crystal; symmetry; theory; remark; DOS near EF (about ±0.2 eV) [states/eV per atom]
TiCuZnIn; F-43m, #216; PBEsol; doubtful: the average over energy may be far from the value at the Fermi level itself, and can even change the other way; 0.601
YScC; P2/m, #10; MVS; -; 0.596